Calculated properties

1. F-substituted H:Si(100)-(2×1) (0.8 F/nm² replacing H, originally one H per dimer atom), recoil ejection of F from the surface, 1.18 nm² slab at 0 K, outermost F with 1 bond to substrate Si, launched at 6.766 eV along the outward normal, single run: r2SCAN molecular dynamics local moment μ_F (within atomic spheres, t = 6.78 fs) 0.00 μB, local moment μ_F (within atomic spheres, t = 14.87 fs) 0.00 μB, local moment μ_F (within atomic spheres, t = 23.87 fs) 0.00 μB, local moment μ_F (within atomic spheres, t = 35.87 fs) 0.43 μB, local moment μ_F (within atomic spheres, t = 49.37 fs) 0.51 μB, local moment μ_F (within atomic spheres, t = 65.87 fs) 0.54 μB
2. hydrogen-terminated Si0.5Ge0.5 (100)-(2×1) with singly capped dimer atoms, modified by adding 0.8 × 10¹⁴ cm⁻² of HF, recoil ejection of F from the surface, single trajectory, F bonded to 1 surface Si atom and 0.76 Å lower than the highest atom, given 8.212 eV of kinetic energy along the outward normal, 1.22 nm² supercell, T = 0 K: r2SCAN molecular dynamics local moment μ_F (within atomic spheres, t = 64.56 fs) 0.45 μB, local moment μ_F (within atomic spheres, t = 81.06 fs) 0.49 μB
3. rearranged form of fluorinated β-Ga2O3(010), with terminal F and bridging F, recoil ejection of F from the surface, kick along the outward normal to the F atom, which has 1 F-Ga bond to the surface and is outermost, 1.37 nm² cell at 0 K, one trajectory after a recoil of 5.731 eV: r2SCAN molecular dynamics local moment μ_F (within atomic spheres, t = 7.49 fs) 0.00 μB, local moment μ_F (within atomic spheres, t = 17.21 fs) 0.00 μB, local moment μ_F (within atomic spheres, t = 31 fs) 0.55 μB, local moment μ_F (within atomic spheres, t = 48.72 fs) 0.67 μB, local moment μ_F (within atomic spheres, t = 69.72 fs) 0.76 μB
4. F-modified W(110) (10.6 F nm⁻² added to the bare surface), recoil ejection of F from the surface, individual trajectory of fluorine recoiling perpendicularly outward from the very top of the slab, initial kinetic energy 5.636 eV, 2 F–W bonds to the surface, 0 K, 0.85 nm² cell: r2SCAN molecular dynamics local moment μ_F (within atomic spheres, t = 7.4 fs) 0.00 μB, local moment μ_F (within atomic spheres, t = 16.26 fs) 0.00 μB, local moment μ_F (within atomic spheres, t = 25.55 fs) 0.00 μB, local moment μ_F (within atomic spheres, t = 39.61 fs) 0.44 μB, local moment μ_F (within atomic spheres, t = 56.31 fs) 0.53 μB